First-principles data

r2SCAN+rVV10 shifted to the HSE06 gap gives triclinic C6H16CoN10O8 (P-1, no. 2) a long-wavelength index of refraction of 1.61, an electronic contribution to the dielectric constant of 2.60, an index of refraction at 589 nm of 1.63, a long-wavelength refractive-index anisotropy of 0.205, a birefringence at 589 nm of 0.213 and an Abbe number of 69. r2SCAN+rVV10 shifted to the HSE06 gap predicts that monoclinic AcPr2Rb3Te6 (C2/m, no. 12) has a long-wavelength index of refraction of 2.42, an electronic contribution to the dielectric constant of 5.85, an index of refraction at 589 nm of 2.70, a long-wavelength refractive-index anisotropy of 0.144, a birefringence at 589 nm of 0.253 and an E_onset (direct absorption, α = 1/μm) of 2.69 eV. r2SCAN+rVV10 shifted to the HSE06 gap gives orthorhombic Ba5Sb4 (Cmce, no. 64) a long-wavelength index of refraction of 3.09, an electronic contribution to the dielectric constant of 9.57, an index of refraction at 589 nm of 4.27, a long-wavelength refractive-index anisotropy of 0.039, a birefringence at 589 nm of 0.550 and an E_onset (direct absorption, α = 1/μm) of 1.20 eV. r2SCAN+rVV10 shifted to the HSE06 gap predicts that monoclinic C11H10ClNO3 (P2_1, no. 4) has a long-wavelength index of refraction of 1.83, an electronic contribution to the dielectric constant of 3.35, an index of refraction at 589 nm of 1.92, a long-wavelength refractive-index anisotropy of 0.507, a birefringence at 589 nm of 0.656 and an E_onset (direct absorption, α = 1/μm) of 3.68 eV. r2SCAN shifted to the HSE06 gap gives AgBF4 (Pnma) a long-wavelength index of refraction of 1.48, an electronic contribution to the dielectric constant of 2.20, an index of refraction at 589 nm of 1.49, a long-wavelength refractive-index anisotropy of 0.002, a birefringence at 589 nm of 0.002 and an Abbe number of 100. r2SCAN+rVV10 shifted to the HSE06 gap predicts that rhombohedral FrIBr2 (R-3m, no. 166) has a long-wavelength index of refraction of 2.06, an electronic contribution to the dielectric constant of 4.25, an index of refraction at 589 nm of 2.18, a long-wavelength refractive-index anisotropy of 0.820, a birefringence at 589 nm of 1.023 and an E_onset (direct absorption, α = 1/μm) of 3.17 eV. r2SCAN shifted to the HSE06 gap predicts that monoclinic V2NpRbO8 (C2/m, no. 12) has a long-wavelength index of refraction of 1.86, an electronic contribution to the dielectric constant of 3.48, an index of refraction at 589 nm of 1.92, a long-wavelength refractive-index anisotropy of 0.033, a birefringence at 589 nm of 0.026 and an Abbe number of 20. r2SCAN shifted to the HSE06 gap predicts that monoclinic scandium sesquioxide has a long-wavelength index of refraction of 2.05, an electronic contribution to the dielectric constant of 4.22, an index of refraction at 589 nm of 2.09, a long-wavelength refractive-index anisotropy of 0.049, a birefringence at 589 nm of 0.053 and an Abbe number of 39. Experimentally, Sc2O3 (Ia-3) has a refractive index of 1.994 (at 589 nm) and an electronic permittivity of 3.96 (square of refractive index).